Relaxed structures from a DFT study of Cl substituting for Si at the coincidence interface of tetragonal MoSi2(110) with O-terminated α-quartz SiO2(0001)

They can include metastable forms and reference structures, such as a clean host or a free molecule. Learned potentials proposed many of the starting structures, and made any amorphous part.

A periodic cell (Mo47O84Si129), relaxed in r2SCAN with the first 48 atoms held:
260
Lattice="13.5521 0 0 6.7438 11.755 0 -0.2335 0.089 22.9267" pbc="T T T"
Si 16.516 5.208 0.252
Si 14.206 8.975 0.281
Si 16.353 10.419 0.336
Si 7.395 2.476 0.444
Si 11.933 5.32 0.374
Si 7.378 5.059 0.493
Si 9.69 6.48 0.521
Si 7.354 10.395 0.459
Si 11.919 10.469 0.474
Mo 9.691 11.632 0.635
Si 2.939 2.711 0.666
Mo 9.672 3.852 0.741
Mo 14.16 3.919 0.703
Mo 7.372 7.801 0.739
Mo 16.52 7.82 0.676
Mo 18.681 11.581 0.721
Si 5.207 1.284 0.845
Mo 5.17 3.839 0.82
Si 14.221 6.475 0.783
Mo 11.906 7.844 0.814
Mo 14.148 11.671 0.774
Si 9.551 1.259 0.918
Si 5.196 6.381 0.853
Si 9.777 9.135 0.862
Si 18.684 9.075 0.961
Si 13.561 1.619 1.105
Si 11.735 5.017 20.385
Si 16.52 6.663 20.63
Si 7.005 3.799 20.745
Si 12.997 10.16 20.708
Si 10.858 0.272 20.845
Si 2.146 1.629 20.866
O 11.549 3.495 20.899
Si 7.978 8.313 20.953
O 2.802 5.294 21.49
O 13.618 8.91 21.526
O 2.365 0.235 21.636
O 16.378 7.924 21.607
O 7.434 2.557 21.688
O 6.739 5.064 21.739
O 11.591 6.006 21.662
O 17.234 10.795 21.851
O 12.468 11.173 21.883
O 11.331 1.356 22
O 8.478 7.139 22.009
O 7.2 9.367 21.969
O 1.94 2.75 22.056
Si 11.523 3.014 22.494
Si 4.025 0.561 2.946
Mo 1.793 1.883 2.887
Si 8.569 3.2 2.912
Si 13.039 3.301 2.925
Si 6.298 4.479 2.931
Si 10.8 4.497 2.86
Si 15.306 4.524 2.9
Mo 8.551 5.824 2.934
Si 10.814 7.127 2.937
Si 15.35 7.146 2.923
Si 8.51 8.412 2.935
Si 13.057 8.452 2.918
Si 8.544 11.035 2.895
Si 13.068 11.019 2.908
Si 17.547 11.031 2.896
Si 8.532 0.551 3.011
Mo 6.284 1.89 3.01
Mo 10.829 1.867 2.989
Si 4.044 3.226 2.966
Mo 4.031 5.828 3.005
Mo 13.068 5.836 2.956
Si 6.306 7.115 2.977
Si 17.534 8.42 3.026
Mo 6.292 9.727 3.016
Mo 10.783 9.743 3.018
Mo 15.323 9.725 3.005
Si 13.066 0.472 3.076
Si 0.654 1.245 5.233
Si 5.179 1.239 5.195
Si 9.702 1.242 5.226
Si 2.885 2.537 5.198
Si 7.426 2.543 5.231
Si 11.929 2.543 5.23
Mo 9.684 3.845 5.204
Mo 14.191 3.837 5.188
Mo 5.159 3.851 5.225
Si 7.435 5.156 5.194
Si 11.934 5.158 5.21
Si 16.446 5.162 5.219
Si 9.657 6.445 5.175
Si 5.141 6.458 5.204
Si 14.173 6.466 5.182
Mo 7.413 7.759 5.224
Mo 11.924 7.76 5.204
Mo 16.446 7.759 5.25
Si 9.67 9.079 5.203
Si 14.194 9.089 5.211
Si 11.922 10.377 5.228
Si 16.431 10.374 5.215
Mo 9.638 11.704 5.204
Mo 14.169 11.698 5.227
Mo 18.685 11.685 5.25
Si 5.148 9.078 5.252
Si 7.398 10.361 5.259
Si 4.02 0.565 7.43
Si 10.8 7.104 7.44
Mo 15.267 9.736 7.416
Si 8.567 0.557 7.508
Si 13.022 0.559 7.515
Mo 1.76 1.888 7.463
Mo 6.295 1.889 7.469
Mo 10.798 1.906 7.484
Si 4.037 3.204 7.482
Si 8.568 3.185 7.511
Si 6.283 4.493 7.487
Si 10.802 4.466 7.524
Si 15.281 4.479 7.458
Mo 4.025 5.806 7.463
Mo 8.551 5.782 7.465
Mo 13.062 5.793 7.462
Si 6.29 7.127 7.464
Si 15.326 7.146 7.481
Si 8.539 8.403 7.483
Si 13.053 8.421 7.46
Mo 6.282 9.703 7.466
Mo 10.78 9.719 7.451
Si 8.501 11.015 7.495
Si 13.041 11.038 7.508
Si 13.041 3.169 7.554
Si 17.574 8.477 7.59
Si 17.551 11.009 7.596
Si 5.088 1.261 9.632
Mo 5.128 3.877 9.646
Si 16.391 5.173 9.609
Mo 11.956 7.747 9.643
Mo 9.571 11.66 9.647
Si 9.762 1.154 9.744
Si 14.1 1.248 9.697
Si 2.861 2.452 9.708
Si 7.359 2.562 9.737
Mo 14.234 3.815 9.736
Si 7.476 5.097 9.719
Si 12.015 5.072 9.727
Si 9.721 6.415 9.68
Si 5.228 6.487 9.671
Si 14.183 6.457 9.709
Mo 7.456 7.699 9.706
Mo 16.493 7.79 9.692
Si 9.728 9.034 9.729
Si 14.237 9.134 9.691
Mo 18.684 11.641 9.745
Mo 14.089 11.744 9.727
Mo 9.718 3.823 9.786
Si 7.339 10.261 9.758
Si 11.845 10.361 9.766
Mo 5.097 9.078 10.57
Mo 11.922 2.504 10.797
Si 16.168 10.326 10.788
Si 3.787 6.13 11.508
Si 6.719 0.682 11.926
O 10.078 3.639 11.933
Si 15.811 4.204 11.859
Si 7.717 6.787 11.941
Si 8.902 11.358 11.912
Si 12.317 7.589 11.976
O 3.467 3.185 12.395
O 5.321 1.304 12.503
O 5.154 9.002 12.464
O 15.928 10.31 12.453
O 12.511 2.033 12.599
O 8.872 5.882 12.647
O 0.838 0.086 12.726
O 13.584 6.939 12.754
O 9.558 10.202 12.832
O 6.555 6.813 13.094
O 11.368 8.178 13.147
O 7.678 0.605 13.242
Si 9.473 4.453 13.2
O 15.064 4.743 13.207
Si 4.48 2.391 13.377
Si 13.381 1.061 13.563
Si 5.688 8.074 13.673
Si 15.274 11.047 13.729
Si 10.467 9.333 13.83
Si 14.327 6.018 13.869
O 8.245 3.684 13.989
O 5.57 3.362 14.075
O 10.644 4.833 14.265
O 12.349 0.159 14.431
O 3.524 1.594 14.411
O 6.748 8.969 14.506
O 14.18 10.135 14.532
O 11.493 10.361 14.53
O 14.379 1.86 14.574
O 15.409 6.948 14.63
O 4.49 7.491 14.587
O 16.447 11.507 14.714
O 13.212 5.405 14.837
O 9.434 8.558 14.783
Si 6.931 3.577 14.953
Si 2.239 1.893 15.369
Si 11.73 5.164 15.415
Si 12.833 10.254 15.443
Si 16.754 7.146 15.513
Si 7.995 8.734 15.5
Si 17.85 11.787 15.454
O 6.738 4.958 15.778
O 7.037 2.337 16.004
O 2.415 3.369 15.97
O 11.346 6.532 16.197
O 10.912 1.422 16.25
O 3.457 5.778 16.346
O 7.733 7.39 16.316
O 12.672 8.906 16.315
O 12.858 11.599 16.333
O 11.848 3.91 16.426
O 8.085 10.037 16.417
O 2.298 0.766 16.526
O 16.544 8.397 16.523
O 18.128 10.554 16.472
Si 7.289 5.971 16.91
Si 6.596 1.2 17.076
Si 2.748 4.505 17.063
Si 11.994 7.681 17.137
Si 11.315 2.624 17.237
Si 17.339 9.495 17.419
Si 8.541 11.237 17.365
O 8.618 5.307 17.539
O 14.885 4.962 17.703
O 7.921 0.795 17.927
O 5.376 1.739 18.017
O 6.116 6.29 17.979
O 13.212 7.064 17.999
O 10.751 8.257 18.014
O 10.003 3.09 18.061
O 3.77 3.879 18.147
O 12.484 2.086 18.222
O 7.226 11.647 18.19
O 4.896 8.709 18.317
O 16.239 10.338 18.277
O 9.733 10.712 18.331
Si 9.358 4.443 18.672
Si 14.163 5.983 18.735
Si 4.545 2.746 19.005
Si 5.553 7.394 19.03
Si 15.334 11.504 18.962
Si 13.237 0.953 19.088
Si 10.348 9.41 19.076
O 10.558 5.332 19.311
O 15.351 6.746 19.506
O 13.201 5.139 19.721
O 8.242 4.074 19.763
O 11.715 9.794 19.819
O 14.129 10.838 19.793
O 9.568 0.609 19.947
O 3.428 1.97 19.908
O 5.637 3.474 19.948
O 4.423 6.671 19.91
O 6.841 7.824 19.928
O 18.892 11.817 19.91
O 0.756 1.68 20.047
O 9.243 8.874 20.143

A slab (ClMo47O84Si128, net moment 1.7 μB), relaxed in r2SCAN with the first 48 atoms held:
260
Lattice="13.5521 0 0 6.7438 11.755 0 0 0 35.76" pbc="T T F"
Si 11.735 5.017 15.068
Si 16.52 6.663 15.313
Si 7.005 3.799 15.428
Si 12.997 10.16 15.391
Si 10.858 0.272 15.528
Si 2.146 1.629 15.549
O 11.549 3.495 15.582
Si 7.978 8.313 15.636
O 16.354 5.294 16.173
O 13.618 8.91 16.209
O 2.365 0.235 16.319
O 11.591 6.006 16.345
O 16.378 7.924 16.29
O 7.434 2.557 16.372
O 6.739 5.064 16.422
O 17.234 10.795 16.534
O 12.468 11.173 16.567
O 11.331 1.356 16.683
O 1.94 2.75 16.739
O 8.478 7.139 16.692
O 7.2 9.367 16.652
Si 11.523 3.014 17.177
Si 16.282 5.297 17.862
Si 13.972 9.064 17.891
Si 16.12 10.508 17.946
Si 11.7 5.409 17.984
Si 7.162 2.565 18.054
Si 7.144 5.148 18.103
Si 9.457 6.569 18.131
Si 7.121 10.484 18.069
Si 11.685 10.558 18.084
Mo 9.457 11.721 18.245
Si 2.705 2.8 18.276
Mo 13.926 4.008 18.313
Mo 7.139 7.89 18.349
Mo 16.287 7.909 18.286
Mo 18.447 11.67 18.331
Mo 7.171 0.005 18.384
Mo 4.936 3.928 18.43
Mo 9.439 3.941 18.351
Si 13.987 6.564 18.393
Mo 11.673 7.933 18.424
Si 9.317 1.348 18.528
Si 4.974 1.372 18.454
Si 4.962 6.47 18.463
Si 9.544 9.224 18.472
Si 18.451 9.164 18.571
Si 13.327 1.708 18.715
O 4.015 2.945 6.502
O 4.982 1.69 6.687
O 5.43 7.74 6.849
O 13.779 0.629 6.863
O 8.923 5.318 6.884
O 11.011 8.506 6.966
O 15.112 11.376 7.111
O 15.077 5.348 7.19
O 7.63 11.175 7.712
Si 4.433 2.483 7.994
O 8.368 6.212 8.11
O 17.597 9.547 8.065
O 11.452 7.618 8.239
O 15.635 4.368 8.339
Si 5.096 8.268 8.332
Si 9.088 4.784 8.401
O 16.238 9.179 8.431
Si 13.548 0.552 8.461
Si 10.581 8.98 8.452
Si 15.378 10.639 8.486
Si 14.603 5.574 8.724
O 5.469 3.347 8.865
O 3.419 1.706 8.966
O 8.162 3.593 8.963
O 9.079 8.898 8.964
O 12.123 0.216 9.081
O 10.517 4.71 9.111
O 6.399 8.841 9.104
O 13.123 5.213 9.18
O 11.349 10.203 9.179
O 4.35 7.213 9.314
O 14.046 10.129 9.271
O 14.309 1.584 9.435
O 16.229 11.615 9.48
O 15.199 6.773 9.616
Si 6.768 3.55 9.793
Si 7.784 8.755 9.907
Si 11.77 5.093 10.046
Si 2.241 1.774 10.06
Si 12.688 10.224 10.107
Si 10.926 0.048 10.151
Si 16.66 7.016 10.311
O 6.629 4.958 10.573
O 7.831 7.36 10.726
O 6.851 2.325 10.837
O 2.303 3.208 10.784
O 11.479 6.482 10.831
O 10.854 1.416 11.004
O 7.867 9.996 10.953
O 12.665 11.583 10.992
O 2.452 0.575 11.135
O 11.972 3.876 11.101
O 3.411 5.648 11.135
O 12.576 8.938 11.084
O 18 10.537 11.125
O 16.55 8.273 11.334
Si 7.286 6.076 11.528
Si 6.495 1.094 11.806
Si 2.716 4.369 11.817
Si 12.037 7.624 11.832
Si 11.323 2.64 11.919
Si 8.498 11.107 11.93
Si 17.295 9.473 12.122
O 8.592 5.435 12.249
O 14.87 4.836 12.487
O 7.875 0.69 12.568
O 6.13 6.508 12.571
O 10 3.19 12.684
O 13.286 7.023 12.653
O 10.797 8.075 12.793
O 7.248 11.667 12.799
O 5.354 1.574 12.864
O 12.45 2.08 12.946
O 3.785 3.768 12.86
O 9.647 10.476 12.888
O 16.194 10.287 12.999
O 18.44 8.823 13.084
Si 9.336 4.51 13.334
Si 14.183 5.943 13.437
Si 15.327 11.483 13.645
Si 13.247 0.929 13.744
Si 4.563 2.676 13.744
Si 5.537 7.476 13.715
Si 10.363 9.309 13.743
O 10.548 5.352 14.018
O 15.358 6.733 14.196
O 8.23 4.088 14.431
O 13.206 5.15 14.446
O 11.713 9.812 14.477
O 14.146 10.861 14.54
O 12.171 0.05 14.614
O 9.58 0.609 14.609
O 4.425 6.692 14.582
O 6.829 7.839 14.637
O 14.325 1.654 14.709
O 3.459 1.941 14.672
O 5.636 3.47 14.654
O 9.279 8.841 14.871
Mo 1.569 1.972 20.506
Si 8.335 3.29 20.507
Si 12.818 3.396 20.531
Si 6.064 4.567 20.544
Si 10.572 4.593 20.457
Si 15.078 4.617 20.506
Si 10.586 7.223 20.547
Si 15.121 7.237 20.522
Si 8.282 8.503 20.546
Si 12.824 8.547 20.526
Si 8.319 11.127 20.508
Si 12.833 11.11 20.515
Si 17.315 11.126 20.495
Si 8.295 0.641 20.616
Si 3.797 0.653 20.564
Mo 6.051 1.974 20.629
Mo 10.602 1.961 20.596
Si 3.815 3.317 20.58
Mo 3.801 5.921 20.621
Mo 8.316 5.92 20.553
Mo 12.838 5.934 20.567
Si 6.076 7.205 20.585
Si 17.303 8.513 20.623
Mo 6.068 9.819 20.627
Mo 10.552 9.837 20.642
Mo 15.09 9.82 20.622
Si 12.843 0.566 20.677
Mo 11.727 0.029 22.842
Si 4.948 1.335 22.824
Si 9.478 1.343 22.797
Si 13.997 1.356 22.826
Si 2.667 2.64 22.816
Si 7.184 2.633 22.834
Si 11.716 2.647 22.824
Mo 4.93 3.941 22.848
Mo 9.454 3.941 22.794
Mo 13.972 3.942 22.805
Si 7.195 5.247 22.799
Si 11.715 5.265 22.788
Si 16.224 5.252 22.84
Si 4.915 6.545 22.819
Si 9.431 6.549 22.78
Si 13.947 6.564 22.768
Mo 11.698 7.868 22.838
Mo 16.22 7.865 22.846
Si 9.442 9.174 22.823
Si 13.959 9.185 22.805
Si 18.49 9.177 22.831
Si 16.198 10.469 22.812
Mo 2.673 0.041 22.851
Mo 7.201 0.029 22.865
Mo 7.179 7.863 22.854
Si 7.181 10.463 22.87
Si 11.696 10.478 22.858
Si 8.331 3.295 25.048
Si 10.558 4.593 25.006
Mo 8.318 5.882 25.044
Si 15.101 7.24 25.006
Si 3.781 0.65 25.095
Si 8.315 0.688 25.099
Si 12.848 0.693 25.073
Mo 1.557 2 25.087
Mo 6.059 1.981 25.119
Mo 10.605 2.021 25.071
Si 6.046 4.577 25.127
Si 15.082 4.598 25.112
Mo 3.792 5.888 25.085
Mo 12.846 5.923 25.062
Si 6.054 7.204 25.113
Si 10.576 7.216 25.101
Si 8.3 8.485 25.108
Si 12.817 8.522 25.118
Si 17.388 8.533 25.08
Mo 6.041 9.817 25.106
Mo 10.559 9.807 25.1
Mo 15.082 9.838 25.092
Si 8.288 11.113 25.137
Si 17.363 11.142 25.069
Si 3.817 3.296 25.163
Si 12.822 3.31 25.18
Si 12.832 11.138 25.171
Mo 11.739 0.135 27.244
Si 13.87 1.564 27.23
Mo 9.471 3.958 27.218
Si 11.625 5.234 27.154
Si 14.043 6.704 27.233
Mo 16.298 7.97 27.183
Si 4.868 1.181 27.334
Si 9.512 1.376 27.265
Si 7.25 2.69 27.297
Si 7.233 5.224 27.315
Si 9.369 6.527 27.321
Mo 7.165 7.767 27.258
Mo 11.738 7.806 27.332
Si 16.275 10.641 27.252
Mo 9.324 11.707 27.31
Mo 7.216 0.079 27.352
Si 2.675 2.454 27.374
Mo 4.92 3.865 27.401
Mo 13.917 4.084 27.369
Si 16.279 5.469 27.376
Si 4.953 6.579 27.382
Si 9.455 9.097 27.355
Si 7.102 10.222 27.407
Si 11.598 10.398 27.402
Si 14.031 9.251 27.46
Mo 11.67 2.68 27.973
Mo 18.281 9.191 28.045
Si 0.372 0.113 29.046
Si 2.604 3.962 29.094
Si 12.778 5.97 29.071
Si 6.037 2.014 29.162
Si 15.833 9.442 29.27
Cl 10.167 3.52 29.682

A slab (ClMo47O84Si128, net moment 1.7 μB), relaxed in r2SCAN with the first 48 atoms held:
260
Lattice="13.5521 0 0 6.7438 11.755 0 0 0 35.76" pbc="T T F"
Si 11.735 5.017 15.068
Si 16.52 6.663 15.313
Si 7.005 3.799 15.428
Si 12.997 10.16 15.391
Si 10.858 0.272 15.528
Si 2.146 1.629 15.549
O 11.549 3.495 15.582
Si 7.978 8.313 15.636
O 16.354 5.294 16.173
O 13.618 8.91 16.209
O 2.365 0.235 16.319
O 11.591 6.006 16.345
O 16.378 7.924 16.29
O 7.434 2.557 16.372
O 6.739 5.064 16.422
O 17.234 10.795 16.534
O 12.468 11.173 16.567
O 11.331 1.356 16.683
O 1.94 2.75 16.739
O 8.478 7.139 16.692
O 7.2 9.367 16.652
Si 11.523 3.014 17.177
Si 16.282 5.297 17.862
Si 13.972 9.064 17.891
Si 16.12 10.508 17.946
Si 11.7 5.409 17.984
Si 7.162 2.565 18.054
Si 7.144 5.148 18.103
Si 9.457 6.569 18.131
Si 7.121 10.484 18.069
Si 11.685 10.558 18.084
Mo 9.457 11.721 18.245
Si 2.705 2.8 18.276
Mo 13.926 4.008 18.313
Mo 7.139 7.89 18.349
Mo 16.287 7.909 18.286
Mo 18.447 11.67 18.331
Mo 7.171 0.005 18.384
Mo 4.936 3.928 18.43
Mo 9.439 3.941 18.351
Si 13.987 6.564 18.393
Mo 11.673 7.933 18.424
Si 9.317 1.348 18.528
Si 4.974 1.372 18.454
Si 4.962 6.47 18.463
Si 9.544 9.224 18.472
Si 18.451 9.164 18.571
Si 13.327 1.708 18.715
O 4.011 2.945 6.504
O 4.979 1.69 6.686
O 5.43 7.74 6.849
O 13.771 0.629 6.86
O 8.918 5.315 6.883
O 11.01 8.503 6.967
O 15.112 11.375 7.109
O 15.074 5.347 7.189
O 7.62 11.172 7.706
Si 4.43 2.481 7.995
O 8.364 6.208 8.109
O 17.594 9.545 8.064
O 11.449 7.615 8.239
O 15.632 4.366 8.338
Si 5.093 8.265 8.332
Si 9.085 4.78 8.4
O 16.235 9.176 8.428
Si 13.543 0.55 8.459
Si 10.578 8.977 8.453
Si 15.376 10.636 8.484
Si 14.601 5.572 8.724
O 5.466 3.343 8.868
O 3.417 1.701 8.966
O 8.16 3.589 8.962
O 9.075 8.895 8.961
O 12.119 0.216 9.081
O 10.514 4.707 9.109
O 6.396 8.838 9.107
O 13.12 5.21 9.18
O 11.346 10.199 9.18
O 4.346 7.211 9.312
O 14.043 10.127 9.268
O 14.307 1.58 9.432
O 16.225 11.612 9.48
O 15.196 6.769 9.617
Si 6.767 3.546 9.794
Si 7.782 8.752 9.907
Si 11.767 5.09 10.046
Si 2.239 1.771 10.059
Si 12.686 10.22 10.106
Si 10.922 0.047 10.151
Si 16.657 7.013 10.31
O 6.629 4.954 10.574
O 7.83 7.357 10.726
O 6.851 2.32 10.838
O 2.299 3.206 10.781
O 11.476 6.479 10.83
O 10.849 1.415 11.004
O 7.867 9.993 10.953
O 12.664 11.579 10.993
O 2.448 0.574 11.135
O 11.969 3.873 11.1
O 3.41 5.645 11.133
O 12.576 8.934 11.083
O 17.996 10.536 11.125
O 16.549 8.27 11.334
Si 7.287 6.072 11.528
Si 6.497 1.088 11.806
Si 2.718 4.364 11.816
Si 12.038 7.62 11.831
Si 11.322 2.637 11.919
Si 8.498 11.103 11.93
Si 17.295 9.47 12.122
O 8.594 5.43 12.246
O 14.876 4.829 12.494
O 7.879 0.683 12.564
O 6.133 6.502 12.574
O 13.29 7.017 12.647
O 10.002 3.186 12.69
O 10.802 8.07 12.796
O 7.251 11.659 12.805
O 5.359 1.567 12.869
O 12.453 2.074 12.941
O 3.793 3.76 12.851
O 9.651 10.471 12.883
O 16.195 10.281 13.003
O 18.442 8.819 13.08
Si 9.337 4.508 13.335
Si 14.185 5.94 13.436
Si 15.328 11.48 13.645
Si 13.248 0.925 13.744
Si 4.566 2.672 13.743
Si 5.538 7.473 13.714
Si 10.365 9.306 13.743
O 10.548 5.353 14.018
O 15.357 6.733 14.197
O 8.23 4.088 14.431
O 13.205 5.149 14.445
O 11.714 9.811 14.477
O 14.146 10.862 14.54
O 12.171 0.049 14.614
O 9.581 0.607 14.608
O 4.424 6.691 14.581
O 6.829 7.839 14.638
O 14.325 1.654 14.709
O 3.459 1.942 14.672
O 5.637 3.47 14.653
O 9.278 8.841 14.87
Mo 1.567 1.972 20.505
Si 8.338 3.292 20.515
Si 12.814 3.397 20.53
Si 6.066 4.567 20.543
Si 10.57 4.592 20.46
Si 15.079 4.618 20.504
Si 10.584 7.221 20.543
Si 15.123 7.237 20.526
Si 8.279 8.501 20.546
Si 12.829 8.549 20.52
Si 8.317 11.127 20.503
Si 12.836 11.112 20.515
Si 17.315 11.126 20.497
Si 8.299 0.643 20.618
Si 3.797 0.654 20.559
Mo 6.054 1.976 20.629
Mo 10.599 1.962 20.599
Si 3.815 3.317 20.576
Mo 3.803 5.921 20.622
Mo 8.316 5.917 20.553
Mo 12.839 5.934 20.57
Si 6.076 7.205 20.587
Si 17.304 8.512 20.63
Mo 6.064 9.817 20.627
Mo 10.552 9.837 20.637
Mo 15.094 9.821 20.622
Si 12.839 0.565 20.677
Mo 2.671 0.044 22.839
Mo 11.73 0.024 22.848
Si 4.951 1.336 22.816
Si 9.48 1.345 22.814
Si 13.991 1.353 22.818
Si 2.664 2.639 22.807
Si 7.192 2.632 22.841
Si 11.71 2.649 22.827
Mo 4.928 3.941 22.848
Mo 9.454 3.947 22.811
Mo 13.97 3.939 22.801
Si 7.201 5.253 22.803
Si 11.707 5.26 22.799
Si 16.223 5.256 22.837
Si 4.914 6.546 22.823
Si 9.427 6.544 22.777
Si 13.953 6.566 22.778
Mo 11.698 7.87 22.821
Si 9.438 9.174 22.812
Si 13.969 9.184 22.801
Si 18.487 9.172 22.844
Si 11.7 10.482 22.842
Si 16.202 10.468 22.813
Mo 7.206 0.03 22.866
Mo 7.179 7.861 22.857
Mo 16.221 7.864 22.861
Si 7.177 10.459 22.858
Mo 12.849 5.914 25.037
Si 10.59 7.218 25.045
Si 3.788 0.656 25.076
Si 8.329 0.693 25.123
Si 12.833 0.692 25.076
Mo 1.55 1.995 25.078
Mo 6.057 1.981 25.114
Mo 10.59 2.003 25.059
Si 3.81 3.292 25.146
Si 8.35 3.309 25.073
Si 6.035 4.569 25.086
Si 10.581 4.593 25.087
Si 15.078 4.602 25.088
Mo 3.786 5.888 25.09
Mo 8.318 5.89 25.073
Si 6.048 7.194 25.132
Si 15.093 7.24 25.062
Si 8.308 8.477 25.105
Si 12.824 8.524 25.066
Si 17.38 8.527 25.126
Mo 6.035 9.807 25.124
Mo 10.558 9.822 25.067
Mo 15.088 9.839 25.104
Si 8.292 11.116 25.11
Si 17.36 11.142 25.086
Si 12.808 3.31 25.161
Si 12.838 11.144 25.151
Si 13.85 1.545 27.215
Mo 11.721 7.867 27.2
Mo 7.225 0.074 27.346
Mo 11.768 0.102 27.277
Si 4.891 1.172 27.326
Si 2.668 2.429 27.327
Si 7.258 2.659 27.283
Mo 9.487 3.996 27.296
Mo 13.996 4.019 27.302
Si 7.122 5.168 27.263
Si 11.772 5.266 27.297
Si 16.189 5.492 27.347
Si 9.54 6.589 27.289
Si 13.913 6.604 27.316
Mo 7.169 7.726 27.311
Mo 16.26 7.997 27.263
Si 9.494 9.115 27.334
Si 16.262 10.672 27.292
Mo 9.341 11.698 27.291
Si 9.569 1.427 27.358
Mo 4.913 3.86 27.39
Si 4.897 6.535 27.413
Si 13.934 9.243 27.365
Si 7.174 10.206 27.358
Si 11.62 10.417 27.36
Mo 18.401 9.164 27.779
Mo 11.693 2.721 28.109
Si 0.453 0.078 29.007
Si 2.581 3.937 29.024
Si 8.331 5.845 29.128
Si 5.995 2.094 29.168
Si 15.497 9.507 29.224
Cl 11.648 2.949 30.36
